Calculated properties

* otherwise uncovered Si(001)-2×1 surface, one Ge atom buried just below the reacting site, reaction SiH2Cl* → SiH2* + Cl* (decomposition of an adsorbed fragment; the group's Cl moves to a surface Si atom that is three or more bonds from its site, and its Si atom bonds to a surface Si atom that is two bonds from its site) at the two atoms of one dimer (Si-SiH2Cl and Si-Cl), 2.36 nm² surface cell: transition-state theory on RPBE//r2SCAN+rVV10 (remark: r2SCAN+rVV10 missed its lab check on barriers; a state with two lone dangling bonds may have a lower, spin-polarized form; the reference surface relaxed to a lower form) log10 of the rate constant in s⁻¹ at 400 °C 6.5, log10 of the rate constant in s⁻¹ at 600 °C 7.7, log10 of the rate constant in s⁻¹ at 800 °C 8.5, log10 of the rate constant in s⁻¹ at 1000 °C 9.0
* (101) surface of α-cristobalite SiO₂ at a coverage of 4.9 NH₂ nm⁻², reaction N-H* + GaMe3 → N-GaMe2* + CH4 (first ligand exchange), 1.63 nm² supercell: transition-state theory on rev-vdW-DF2//r2SCAN+rVV10 (remark: r2SCAN+rVV10 missed its lab check on barriers; the surface is metastable, as it has a lower form) log10 k for the surface reaction of the adsorbed reactant (k in s⁻¹, 300 °C) 1.9, log10 k for the surface reaction of the adsorbed reactant (k in s⁻¹, 400 °C) 3.5